Simulation summary

compound & symmetry & system & method & remark & result & measured \\
\hline
InAlO3 & P63/mmc & - & PBE & - & average volume per atom 11.2 Å3/atom & - \\
NbVO5 & Cm & +4.5% shear strain between [010] and [100] & PBE & doubtful & hole eff. mass (directional harmonic avg.) 2.188 m₀ & - \\
GaAlNP & Pmm2 & - & PBEsol & without LO-TO splitting & highest optical phonon frequency at Γ 573 cm⁻¹ & - \\
NiB (nickel monoboride) & Pnma & - & PET-OMat-S (machine-learned potential) & - & formation energy per atom -0.22 eV per atom & NiB (orthorhombic, Cmcm): formation enthalpy = -46.4 kJ/mol (298 K) \\
GaSn11 & Cm & -0.8% biaxial strain in the (001) plane & PBEsol & - & longest Ga–X distance (X = first-shell neighbor) 3.382 Å; strain along the (001) plane normal 0.732 % & - \\
In$_{2}$PAs & P-4m2 & - & HSE06@PBE & - & calculated energy band gap 0.77 eV & - \\
ZnSiP$_{2}$ (zinc silicon phosphide) & Ama2 & - & PBE & - & average volume per atom 19.5 Å3/atom & - \\
Mg$_{4}$SSe$_{2}$Te & Pmm2 & - & PW91 & - & formation energy per atom -1.24 eV per atom & - \\
CuBr (copper(I) bromide) & - & two-dimensional (2D) nanosheet & PBEsol+SOC & - & conduction band minimum below the vacuum level 3.64 eV & - \\
HgSnAsBi & R3m & under 4 GPa & PBE & - & relative change in volume ΔV/V$_{0}$ -8.537 % & - \\
Mo$_{3}$C$_{2}$ & P6$_{3}$/mmc & - & PET-MAD-S 1.6 (machine-learned potential) & - & average volume per atom 12.2 Å3/atom & - \\
Cs2AuCl4 & I4/mmm & - & SevenNet-l3i5 (machine-learned potential) & - & average volume per atom 34.6 Å3/atom & - \\
Ba$_{2}$OsAlO$_{6}$ & Fm-3m & - & r²SCAN & not the ground state & formation energy per atom -2.54 eV per atom & - \\
LaH3 & Fm-3m & +1% uniaxial strain along [110] & revPBE & doubtful & electronic density of states near the Fermi level (within about 0.2 eV) 0.020 states/eV per atom & - \\
AgCuO & Cmme & - & HSE06 & doubtful: the step to a band edge, which was taken from another method's bands, may not hold here & calculated energy band gap 1.57 eV & - \\
cubic PbTiO3 & Pm-3m & - & PBE0 & - & calculated minimum direct band gap 3.424 eV & - \\
Ag$_{3}$BiS$_{3}$ & R3c & - & PET-OMat-S (machine-learned potential) & - & average volume per atom 23.7 Å3/atom & - \\
Hf3N4 & I-43d & +2.4% biaxial strain in the (001) plane & HSE06@PBE & - & calculated energy band gap 2.99 eV & unstrained Hf3N4 (cubic Th3P4 type, I-43d): band gap = 1.8 eV (nearly direct; spectroscopy combined with theory, soft X-ray spectroscopy) \\
Ca$_{2}$CuO$_{2}$Cl$_{2}$ (calcium copper oxychloride) & I4/mmm & - & r²SCAN & - & electronic density of states near the Fermi level (within about 0.2 eV) 0.118 states/eV per atom & - \\
InGa3TeSe3 & P3m1 & +1.5% biaxial strain in the (0001) plane, other dimensions held & PBE+D3(BJ) & without LO-TO splitting & highest optical phonon frequency at Γ 289 cm⁻¹ & - \\
LiPtGa2 & Fm-3m & - & PET-OMAD-S (machine-learned potential) & - & bulk modulus K 111 GPa & - \\
TiSiO4 & P-3m1 & - & MACE-MPA-0 (machine-learned potential) & - & formation energy per atom -2.99 eV per atom & - \\
ScGaGeSiO$_{7}$ & P1 & under biaxial strain of -3% in the (001) plane & PBEsol & - & hole eff. mass (directional harmonic avg.) 1.503 m₀; ΔE vs. the undeformed cell 15.44 meV atom⁻¹; avg. in-plane stress (+ = tension) -7.434 GPa & - \\
LiV$_{2}$O$_{5}$ & Pnma & - & optB88-vdW & doubtful: it includes the strain energy of another functional's geometry & formation energy per atom -2.77 eV per atom & - \\
HfFeSe & F-43m & +2.4% axial strain in the [111] direction & PBEsol & - & DOS(E$_{F}$) 0.104 states/eV per atom; ΔE vs. the undeformed cell 4.632 meV atom⁻¹; σ (uniaxial, tension positive) 3.901 GPa & - \\
SnPtS$_{3}$Se & P3m1 & under biaxial strain of -0.8% in the (0001) plane & optB88-vdW & - & calculated energy band gap 0.58 eV & - \\
alpha-NaAlO2 & R-3m & +2.4% biaxial strain in the (0001) plane, other dimensions held & PBE+D3 & - & ΔE vs. the undeformed cell 13.22 meV atom⁻¹; avg. in-plane stress (+ = tension) 8.783 GPa & - \\
Ta4Co7Ag & C2/m & - & EAM (force field) & - & lowest optical phonon frequency at Γ (imaginary shown as negative) -66.14 cm⁻¹ & - \\
MnCoAl$_{2}$ & P4/mmm & under biaxial strain of +1.2% in the (110) plane & PBEsol & - & magnetic moment 0.38 μ_B/atom & - \\
Mg3CdZn2S6 & P3m1 & - & HSE06@PBE & - & calculated energy band gap 3.01 eV & - \\
CPH$_{6}$F & - & two-dimensional (2D) nanosheet & r²SCAN & - & unit cell dimension a 5.250 Å; vertical distance between the top and bottom atoms 2.543 Å & - \\
HfNb$_{2}$N$_{3}$ & P-3m1 & under 7.5 GPa & PET-OMAD-S (machine-learned potential) & - & average volume per atom 10.5 Å3/atom & - \\